Calculated properties

| crystal | space group | case | functional | remark | result |
|---|---|---|---|---|---|
| wurtzite-type AlN with magnesium substituted on 8.33% and hafnium on 8.33% of the cation sites | - | (0001) film, ε_xx = ε_yy = -3%, single SQS cell (Al40Mg4Hf4N48), single ferroelectric domain | DFT (PBEsol) | not checked against measurements | piezoelectric coefficient e33 1.35 C m⁻²; piezoelectric coefficient e31 -0.83 C m⁻²; piezoelectric coefficient e15 -0.57 C m⁻²; piezoelectric modulus e31,f of a laterally clamped film -1.28 C m⁻² |
| 2×1-reconstructed Si(100) with both atoms of each dimer terminated by one H apiece | - | reaction Si-H* + GeCl4 → Si-GeCl3* + HCl, supercell area 1.18 nm², p_gas = 10 Pa | transition-state theory on optB88-vdW//r2SCAN+rVV10 | r2SCAN+rVV10 missed its lab check on sticking probabilities; other bonds change too; with estimated vibrations | log10(net TOF / s⁻¹) at 150 °C, without competing reactions -11.3; log10(net TOF / s⁻¹) at 250 °C, without competing reactions -8.9; log10(net TOF / s⁻¹) at 350 °C, without competing reactions -7.2; log10(net TOF / s⁻¹) at 450 °C, without competing reactions -6.0 |
| dissociative electron attachment to gas-phase SF5Cl yielding F⁻ and SF4Cl | - | - | PBE0-D3(BJ)//ωB97X-D3(BJ) | not checked against measurements | thermodynamic threshold (T = 0 K) 0.51 eV |
| the reaction CH3O* → HCHO* + H* on Al-terminated Al3Ta(110) | - | - | harmonic transition-state theory on optB88-vdW//rev-vdW-DF2 | the same calculation in rev-vdW-DF2 missed its lab check on barriers | log10(k_f/s⁻¹) at 200 °C -7.4; log10(k_f/s⁻¹) at 300 °C -4.0; log10(k_f/s⁻¹) at 400 °C -1.6; log10 of the reverse rate constant in s⁻¹ at 300 °C, per site at unit coverages 6.6 |
| Al2O3/cation-terminated In0.5Ga0.5As(001) | - | As atom (bonded to 2 Ga at 2.43 to 2.52 Å and 2 In at 2.64 to 2.66 Å; 4.0 Å from the defect's centre; 4.9 Å into the In0.5Ga0.5As from the interface) at an As vacancy (charge +1; 4.8 Å into the In0.5Ga0.5As from the interface) in a stack | PBEsol ΔSCF on HSE06 geometries | atoms' shifts narrowly missed their lab check; one small model of the interface; the alloy is an ordered stand-in | As 3d core-level shift relative to the same atom in the defect-free structure 0.36 eV; As 3d chemical shift due to initial-state effects, relative to the same atom in the defect-free system 0.40 eV; ΔE_B^final(As 3d), screening term only, vs. the same atom without the defect -0.04 eV |
| fluorinated (110) surface of rutile SnO2 bearing 9.3 F atoms per nm² | - | reaction SnCl3* + F* → Sn vacancy + SnFCl3(g) at a top Sn atom (originally bonded to 5 O and 1 F), 1.29 nm² slab cell | HSE06-D3(BJ)//r2SCAN+rVV10 | not checked against measurements; a state may be metastable; sensitive to the slab's thickness | etch product desorption energy 2.62 eV |
| ligand redistribution SiF4(g) + SiH3N(CH3)2(g) → SiF3N(CH3)2(g) + SiH3F(g) | - | - | transition-state theory with Eckart tunneling on PW6B95-D3(BJ)//ωB97X-D3(BJ) | not checked against measurements | decadic logarithm of the reaction rate constant in cm³ per molecule per second at 100 °C in the high-pressure limit -20.8; decadic logarithm of the reaction rate constant in cm³ per molecule per second at 200 °C in the high-pressure limit -19.6; decadic logarithm of the reaction rate constant in cm³ per molecule per second at 300 °C in the high-pressure limit -18.8; decadic logarithm of the reaction rate constant in cm³ per molecule per second at 400 °C in the high-pressure limit -18.2 |
| bixbyite-type Y2O3(111) prehydroxylated with 3.1 OH/nm² in bridge sites, after uptake of 3.1 HF/nm² | - | reaction HF(g) → HF(surface, split or whole), 1.94 nm² slab cell | rev-vdW-DF2//r2SCAN+rVV10 | not checked against measurements; a rebuilt layer, which a real surface needn't reach | integral reaction energy at this coverage, averaged from zero coverage -2.10 eV; interval-averaged reaction energy (coverage from 2.1/nm² to the current coverage) -1.97 eV |
| 3C-SiC (F-43m) with P on 1.56% of the C sites (7.6×10²⁰ cm⁻³) | - | periodic array of neutral dopants, at the undoped r2SCAN lattice, no spin-orbit coupling | r2SCAN meta-GGA | the same calculation in HSE06 missed its lab check | height of the Fermi level above the valence band top 2.071 eV; electron conductivity effective mass 0.343 mₑ; unscreened Drude plasma energy 1.74 eV |
| bare Ru(0001) versus methylated amorphous SiO2 (a model of SiOCH), with 2.8 Si-CH3 and 1.4 OH per nm² | - | initial uptake of tricarbonyl(1,3-cyclohexadiene)ruthenium after the inhibitor acetic acid (100 Pa; a layer with a one-molecule gap in each cell wherever it stays, which leaves SiOCH with none), precursor at 10 Pa | transition-state theory on r2SCAN+rVV10 (no better than guessing on published processes) | this method missed its lab check on sticking probabilities; first steps on ideal surfaces, not a film's selectivity; one patch of a glass that a learned potential made; the limits are for a further step that takes 1 s or no time; the slab may have a lower form; this approach missed its lab check on selectivity; uptake on Ru(0001) is rough | minimum log10 ratio of the uptake rate on Ru(0001) to that on SiOCH at 150 °C -8.0; minimum log10 ratio of the uptake rate on Ru(0001) to that on SiOCH at 250 °C -6.7; minimum log10 ratio of the uptake rate on Ru(0001) to that on SiOCH at 350 °C -5.9; upper limit of the log10 uptake-rate ratio Ru(0001)/SiOCH at 150 °C -7.0; upper limit of the log10 uptake-rate ratio Ru(0001)/SiOCH at 250 °C -4.7; upper limit of the log10 uptake-rate ratio Ru(0001)/SiOCH at 350 °C -4.4 |
| zinc-blende cadmium telluride | F-43m, #216 | H interstitial (H_i), ground-state structure at each charge state q | r2SCAN meta-GGA | not checked against measurements | relaxation volume ΔV_rel of the +1 charge state, Fermi energy at the valence band edge 21.3 Å3; relaxation volume at charge +1, Fermi level at the bottom of the conduction band 34.0 Å3; slope of defect formation energy vs. (001) biaxial tensile strain, charge state +1, Fermi level at VBM -35 meV/%; strain derivative of the defect formation energy for uniaxial stress along [110] (tensile strain positive), charge state +1, E_F at the VBM, minimum over defect orientations -20 meV/%; maximum strain derivative of the defect formation energy over orientations, uniaxial tension along [110], charge state +1, Fermi level at the VBM -15 meV/% |
| gaseous Rh(Me-amd)(cod) | - | name: (1,5-cyclooctadiene)(N,N'-dimethylacetamidinato)rhodium | ωB97M-V//ωB97X-D3(BJ) | not checked against measurements; the ion is at best metastable | AEA -0.31 eV; vertical detachment energy (VDE) of the anion 0.56 eV |